Calculations on antipolar orthorhombic (Pbca) ZrO2 with Si on 12.5% of the cation sites, with the dopants filling adjacent cation planes in turn, normal to the polar phase's c axis (Zr28Si4O64 cell at its equilibrium lattice parameters) with DFT (PBEsol) (remark: not checked against measurements; the monoclinic phase is strongly distorted) yield an energy above the monoclinic phase of 75.6 meV per formula unit.
Calculations on tetragonal (P42/nmc) ZrO2 co-doped with Gd on 12.5% and Ce on 6.25% of the cation sites, with compensating vacancies on 3.12% of the O sites (cell and ions relaxed to zero stress, single Zr26Gd4Ce2O62 SQS cell) with DFT (LDA) (remark: the same calculation in r2SCAN+rVV10 missed its lab check) yield an energy above the monoclinic phase of -67.0 meV per formula unit.